Computed values

gas-phase dissociative electron attachment e⁻ + Fe(acac)3 → Fe(acac)2 + acac⁻, acac: acetylacetonato by B2GP-PLYP-D3(BJ)//ωB97X-D3(BJ) (remark: not checked against measurements) → 0 K thermochemical limit for the reaction -0.58 eV
H(ads) on Ir(100) by RPBE//rev-vdW-DF2 (remark: the same calculation in rev-vdW-DF2 missed its lab check) → ΔEf (vs. H2(g)) -0.51 eV
hydroxylated m-HfO2(001) slab with 7.6 bridge-bonded OH per nm² of surface, N atom (bonded to 2 C, and to Hf of the surface) of intact adsorbed pyridine, adsorbed at an areal density of 0.95/nm² by HSE06 ΔSCF on r2SCAN+rVV10 geometries (remark: its lab check passed, but had no case like this) → N 1s binding energy (referenced to the vacuum level of the adsorbate-free surface, calibrated to one measured line) 405.03 eV
substitutional defect P_O in an unsupported BiOCl sheet one monolayer thick by dielectric-dependent range-separated hybrid r2SCAN (remark: one charge is never the lowest in HSE06 (negative U); such values missed their lab check) → ε(+/0) − Ev 3.68 eV, donor ionization energy (+/0) 1.25 eV, (+1/0) charge transition level relative to the vacuum level -5.13 eV, acceptor ionization energy (0/−) 2.16 eV, Ec − ε(0/−) 2.77 eV, (0/-1) charge transition level relative to the vacuum level -6.64 eV
a-SiO2 carrying 1.4 free OH nm⁻², reaction Si* + NbF5(g) → [1 Nb in Si's place, with 1 F adsorbed]* + SiF4(g) at a top Si atom (originally bonded to 4 O), surface unit cell of 1.45 nm² by r2SCAN+rVV10 (remark: not checked against measurements; a state may be metastable; another Si also takes a fifth neighbour, which the equation doesn't show; one patch of a glass that a learned potential made; the site is in a strained three-membered ring; the surface is metastable, as it has a lower form) → conversion-step reaction energy (negative = exothermic) -1.21 eV
La2Si2O7 (amorphous), reaction Si-O + H2 → Si-H + H-O of one molecule with one Si-O bond, averaged over 3 representative bonds by PBE0-D3(BJ) on r2SCAN+rVV10 geometries (remark: barely checked against measurements; a learned potential made the glass; probably about 0.2 eV too low, to judge by coupled cluster on molecules; the search is unsure in glasses with a metal; at some sites the attacked bond doesn't fully break; includes the molecule's move from another atom, where it may react more easily) → reaction barrier measured from the molecule's most stable state beside the bond 1.98 eV
amorphous In-Zn oxide (In:Zn = 1:5), Zn atom (bonded to 4 O; 3.32 Å from the defect) at an O vacancy holding one H (charge -1; as H on metal; the missing O was bonded to 2 In and 2 Zn; nearest metals Zn at 1.8 Å, Zn at 2.0 Å, In at 2.3 Å, In at 2.7 Å and Zn at 3.4 Å) by DFT-r2SCAN (remark: not checked against measurements; a learned potential made the glass; it may ionize in a larger cell; metals trap two of the electrons, and in HSE06 such forms are almost never as stable as charge +1; without the cell's charged background, about 0.2 eV higher per unit of positive charge; with the core hole its sign may differ) → Zn 1s XPS binding energy shift (initial-state approximation) referenced to the mean of all Zn sites in the defect-free film 0.52 eV, Zn 1s BE shift (initial state only, same atom, defective minus pristine) 0.04 eV
Si in Fd-3m, Be on Si's site at the perfect 60° dislocation, Burgers vector 1/2⟨110⟩, line along ⟨110⟩, glide plane (111), core structure: glide set, with a 5/7 ring and its core atoms paired along the line, one defect per 15.4 Å of line by HSE06 on r2SCAN geometries (remark: not checked against measurements) → equilibrium charge state q at the dislocation core for EF = E_VBM + Eg/2 0.00 e, equilibrium charge state q in the bulk for EF = E_VBM + Eg/2 -2 e, 0/-1 charge-state transition energy in the bulk crystal, away from the dislocation, referenced to the bulk valence band edge 0.12 eV, -1/-2 charge-state transition energy in the bulk crystal, away from the dislocation, referenced to the bulk valence band edge 0.40 eV
rutile (TiO2), Pd_{Ti}, total magnetic moment 2 μB for q = +2 and 1 μB for q = +1 by DFT-HSE06 (remark: the same atoms are lower as another defect; depends on the cell's size; such energies were too low in their lab check) → vertical emission energy for radiative electron capture at charge state +2 2.04 eV
EtCp(ads) → cyclo[C(CHCH3)CHCHCHCH](ads) + H(ads) on Rh(100) by r2SCAN+rVV10//rev-vdW-DF2 (remark: not checked against measurements) → reaction energy at infinite separation of the adsorbed species -0.57 eV
amorphous Ga-Zn mixed oxide with a molar Ga-to-Zn ratio of 1:2, O atom (neighbours Ga at 1.89 Å (which has 4 O), Zn at 1.91 Å (3 O), Zn at 2.08 Å (4 O), Zn at 2.11 Å (4 O); 2.95 Å from the defect) at an O vacancy holding one H (charge +1; as H on metal; the missing O was bonded to 1 Ga and 2 Zn; nearest metals Ga at 1.8 Å, Zn at 1.9 Å, Zn at 2.6 Å, Zn at 3.4 Å and Ga at 3.4 Å) by LAK on r2SCAN geometries (remark: such values missed their lab check; a learned potential made the glass) → ¹⁷O NMR quadrupolar coupling parameter C_Q 2.08 MHz, ηQ 0.83
RuO2 in No. 136, P_{i}, at 1 bar P2, assuming no compound formation by PBEsol on rescaled r2SCAN geometries (remark: not checked against measurements; run without spin, though r2SCAN would give the crystal moments; beyond the dilute limit, so only a formal value) → log10 of the phosphorus solubility (atoms per host atom) at 100 °C 4.1, log10 of the phosphorus solubility (atoms per host atom) at 400 °C -0.1